tetragonal MoFeCa2O6 (I4/m), in the Sr2FeMoO6 lattice by DFT-r2SCAN → average distance from each atom to its closest neighbor 2.070 angstrom, Ca-site bond length averaged over the 12 nearest neighbours 2.804 angstrom
LaClAt2 (R3m), +3% biaxial strain in the (0001) plane by HSE06+D3 → lattice parameter a 5.010 angstrom, c 22.77 angstrom, crystal density 5.983 g/cm³, average distance from each atom to its closest neighbor 3.236 angstrom, minimum distance from Cl to its nearest neighbors 2.892 angstrom, d_max from Cl to its first coordination shell 2.892 angstrom
ScGaO3 (Pmn21) by DFT-PBEsol (remark: doubtful) → harmonic average of the effective mass of holes over crystal directions 1.713 m_e
monoclinic AgAuC4N4 (P2/c) by DFT-PBEsol → lattice parameter a 5.854 angstrom, b lattice parameter 5.453 angstrom, c 12.97 angstrom, crystal density 3.467 g/cm³, average distance from each atom to its closest neighbor 1.345 angstrom, lattice angle β of the conventional cell 108.9 °
monoclinic InAlMgS2Te2 (C2) by DFT-r2SCAN → formation energy -0.92 eV/atom
MnNbSe3 (P21/m) by DFT-HSE06 → maximum site-projected spin moment 4.064 μ_B
WSn2 (Fddd) by r²SCAN+rVV10 (remark: doubtful: the average over energy may be far from the value at the Fermi level itself, and can even change the other way) → N(E) within ~0.4 eV of EF 0.402 states/eV per atom
TiPdNiAl (P-6m2) by optB88-vdW → N(E) within ~0.2 eV of EF 0.764 states/eV per atom